First-principles data

We ran r²SCAN on Tb3NiSi2 [Pnma, No. 62] and found that its Tb 5d contribution to N(E_F) in states per eV per Tb atom is 0.49, its Ni 3d contribution to N(E_F) in states per eV per Ni atom is 0.28 and its Si 3p contribution to N(E_F) in states per eV per Si atom is 0.18.
We ran r²SCAN on Sr4Au2N [I4/mmm] and found that its interband part of Im ε(ω) at a photon energy of 0.5 eV is 22, its interband part of Im ε(ω) at a photon energy of 0.75 eV is 14, its interband part of Im ε(ω) at a photon energy of 1 eV is 22, its interband part of Im ε(ω) at a photon energy of 1.25 eV is 21, its interband part of Im ε(ω) at a photon energy of 1.5 eV is 8.7 and its interband part of Im ε(ω) at a photon energy of 2 eV is 5.7.
We ran r²SCAN on Na4Tl3CoO8 [R-3m] and found that its electron effective mass m* is 0.40 m_0.
We ran r²SCAN on Na2CoH5 [P4/mmm] and found that its V_zz at the Na nucleus is 1.67 ×10²¹ V/m², its (V_xx − V_yy)/V_zz at the Na site is 0.51, its magnitude of the Na quadrupole coupling constant is 4.20 MHz, its highest nuclear quadrupole resonance frequency of sodium is 2.19 MHz, its V_zz at the Co nucleus is 16.0 ×10²¹ V/m² and its (V_xx − V_yy)/V_zz at the Co site is 0.00.
When RbAuI2Br [C2/m, No. 12] is calculated with r2SCAN+rVV10, the 4p orbital population per Rb atom (occupied states) is 6.0, the Rb 4p-band center vs. VBM (occupied states) is -10.46 eV, the 5d orbital population per Au atom (occupied states) is 9.5, the Au 5d-band center vs. VBM (occupied states) is -3.58 eV, the 5p orbital population per I atom (occupied states) is 5.3 and the I 5p-band center vs. VBM (occupied states) is -1.92 eV.
When scandium iodate (Sc(IO3)3) [R-3, No. 148] is calculated with r2SCAN+rVV10 shifted to the HSE06 gap, the direct absorption onset at α = 1 μm⁻¹ is 5.30 eV, the calculated absorption onset energy minus bandgap is 0.02 eV, the direct absorption onset at α = 10 μm⁻¹ is 5.44 eV, the coefficient of direct absorption for 589 nm light is 0.00 per μm and the ideal solar cell efficiency for a 0.5 μm thick absorber with direct absorption only is 0.0 %.
We ran r²SCAN on TaRh2Cu [Fm-3m, No. 225] and found that its ΔH_f is -0.49 eV/atom.
We ran r2SCAN+rVV10 on C12H14O6 [C2221] and found that its mean net atomic charge of C from Bader analysis is 0.44 e, its mean net atomic charge of H from Bader analysis is 0.14 e and its mean net atomic charge of O from Bader analysis is -1.21 e.
We ran r2SCAN+rVV10 on TlBiSeS [R3m, No. 160] and found that its m_n* parallel to the (001) plane is 0.16 m_0 and its conduction-band effective mass along c is 0.21 m_0.
When LaPd2Si3 [I4/mmm, No. 139] is calculated with r²SCAN, the average QTAIM atomic volume of La is 20.5 Å³, the average QTAIM atomic volume of Pd is 19.8 Å³ and the average QTAIM atomic volume of Si is 16.8 Å³.
We ran r2SCAN+rVV10 on C7H17Br2MnNO4 [P21, No. 4] and found that its compression modulus is 15 GPa.
When Na2CrF5 [C2/c, No. 15] is calculated with r2SCAN+U, the ΔH_f is -3.06 eV/atom.